First-principles data

* fluorinated anatase TiO2(101) (5.2 nm⁻² terminal F, 5.2 nm⁻² bridging F) after O→F exchange of 2.6 O nm⁻², 2 F per O, in-plane supercell area: 1.16 nm2: r²SCAN+rVV10 (remark: a rebuilt layer, which a real surface needn't reach; from a provisional projection) initial average ICOHP of the back bonds to fluorine and oxygen left intact by the modification, for surface titanium that binds 1 of the introduced fluorine atoms -3.94 eV, avg. ICOHP of intact Ti–F/Ti–O back bonds, after modification, surface Ti with 1 added F -4.42 eV